Crystal; Space group; Method; Result
Sc₃PtGaAl₂Ge₂; No. 38; r²SCAN; "occupation n_3d per Sc atom 1.9; barycentre of the filled part of the Sc 3d band referenced to the Fermi energy -2.48 eV; occupation n_5d per Pt atom 8.9; barycentre of the filled part of the Pt 5d band referenced to the Fermi energy -4.83 eV; occupation n_4s per Ga atom 1.1; barycentre of the filled part of the Ga 4s band referenced to the Fermi energy -7.73 eV"
KAg2CeCl8; P-1; r²SCAN+rVV10; mean atomic volume 27.3 Å^3/atom